Calculated properties

With DFT (r2SCAN), we obtain for Mn6Al9Si (space group P4/mmm) a maximum local magnetic moment of 3.18 μ_B, a saturation magnetic polarisation Js of 0.58 T, a Fermi-level spin polarization magnitude of 24 % and an energy by which FM order is favored over the best competing order of -5.8 meV per magnetic atom. With DFT (r2SCAN), we obtain for U2Cr2C3 (space group C2/m) (remark: the magnetic order is undecided) a maximum local magnetic moment of 0.46 μ_B, a saturation magnetic polarisation Js of 0.00 T, a Fermi-level spin polarization magnitude of 0.00 % and an energy by which FM order is favored over the best competing order of -3 meV per magnetic atom. With r2SCAN+U, we obtain for Ni2F5 (space group C2/c) a maximum local magnetic moment of 1.71 μ_B, a saturation magnetic polarisation Js of 0.00 T and an energy by which FM order is favored over the best competing order of -6 meV per magnetic atom. With DFT (r2SCAN), we obtain for MnRuAl3 (space group P4mm) a maximum local magnetic moment of 3.42 μ_B, a saturation magnetic polarisation Js of 0.21 T, a Fermi-level spin polarization magnitude of 15 % and an energy by which FM order is favored over the best competing order of -14 meV per magnetic atom.